First-principles data

Calculations on CCHCHCHC(a) → CHCHCHC(a) + C(a) on Rh(111) precovered with 6.0 × 10¹⁴ O atoms/cm² (periodic surface cell of 1.01 square nanometres) with RPBE//rev-vdW-DF2 yield an activation barrier relative to the adsorbed reactant of 2.16 eV, an activation energy of the reverse reaction from the separately adsorbed products of 0.87 eV and a transition-state energy relative to that on the clean surface, both referenced to the gas phase of 1.18 eV.
Calculations on the reaction CH2CH(CH2)O* → CH2CHCH2* + O* on Mo(110) with RPBE//rev-vdW-DF2 yield an activation barrier relative to the adsorbed reactant of 0.09 eV.